an As dangling bond (backed by two Ga and one As) with Se in place of the As near the interface of Al2O3 on As-terminated GaAs(001) (1.2 Å into the GaAs from interface 2, the lower As-terminated (001) face of GaAs against Al2O3) was studied in HSE06 (remark: one site in one model; this method missed its lab check), where its one third of the trace of the 75As hyperfine tensor A, atom with the most spin, charge state -1 equals 525.4 MHz.